At the r2SCAN on r2SCAN+rVV10 geometries level, the adsorbed product of the step O-H* + O-Hf(NMe2)3* → (O)2Hf(NMe2)2* + HNMe2 (earlier: Hf(NMe2)4 binds at O-H and loses NMe2 as HNMe2) on HfO<sub>2</sub>(-111) (monoclinic, hydroxylated, 2.3 terminal OH nm⁻² + 2.3 bridging OH nm⁻²) (coverage = 0.76/nm2) (remark: the product may have lower forms) shows an adsorbate-induced vacuum level shift relative to the adsorbate-free surface of -0.33 eV.
According to r2SCAN on r2SCAN+rVV10 geometries, intact adsorbed SiH3(NiPr2) on amorphous SiO<sub>2</sub> with 4.1 OH groups/nm² (coverage = 0.69/nm2) (remark: one small patch, and a learned potential made the glass; the surface is metastable, as it has a lower form; at best metastable, as a reacted form is lower) has an adsorbate-induced vacuum level shift relative to the adsorbate-free surface of -0.58 eV.
According to r2SCAN on r2SCAN+rVV10 geometries, intact adsorbed HNMe2 on amorphous Al<sub>2</sub>O<sub>3</sub> with 7.2 OH groups/nm² (coverage = 0.90/nm2) (remark: one small patch, and a learned potential made the glass; the surface is metastable, as it has a lower form) has an adsorbate-induced vacuum level shift relative to the adsorbate-free surface of -0.60 eV.
According to r2SCAN on r2SCAN+rVV10 geometries, intact adsorbed CO on pristine β-Si<sub>3</sub>N<sub>4</sub>(0001) (coverage = 0.67/nm2) (remark: the surface is metastable, as it has a lower form) has an adsorbate-induced vacuum level shift relative to the adsorbate-free surface of -0.05 eV.
According to r2SCAN on r2SCAN+rVV10 geometries, reacted N2O (split into N2 (with no bond to the surface) and O (on Si)) on H-terminated Si(100)-(2×1) (one H per dimer atom) (coverage = 0.85/nm2) (remark: other products may be lower) has an adsorbate-induced vacuum level shift relative to the adsorbate-free surface of 0.07 eV.